Within DFT-HSE06, C on Si's site near the interface of nitrided SiO2 on the polar faces of 4H-SiC (3.2 Å into the 4H-SiC from interface 1, the Si face, (0001), of 4H-SiC against nitrided SiO2, at a site bonded to 4 C) (remark: one site in one model; this method missed its lab check) is found to have a C-13 Fermi-contact coupling constant of the atom with the highest spin density, charge state +1 of 59.3 MHz.

a C dangling bond with three Si back-bonds where B replaces the C, near an Al2O3/4H-SiC(0001) interface (1.1 Å from the Al2O3/4H-SiC(000-1) C-face interface (interface 2), on the 4H-SiC side) was studied in DFT-HSE06 (remark: one site in one model; this method missed its lab check), where its C-13 Fermi-contact coupling constant of the atom with the highest spin density, charge state +1 equals 14.9 MHz.

C on O's site with added H near the interface of amorphous SiO2 on amorphous InGaZnO4 (model 2) (3.4 Å into the amorphous InGaZnO4 from interface 2) was studied in DFT-HSE06 (remark: one site in one model; this method missed its lab check), where its C-13 Fermi-contact coupling constant of the atom with the highest spin density, charge state +2 equals 89.6 MHz.

Within DFT-HSE06, C on O's site with added H near the interface of amorphous Al2O3 on amorphous InGa3Zn2O8 (5.9 Å into the amorphous InGa3Zn2O8 from interface 1) (remark: one site in one model; this method missed its lab check) is found to have a C-13 Fermi-contact coupling constant of the atom with the highest spin density, charge state +2 of 76.1 MHz.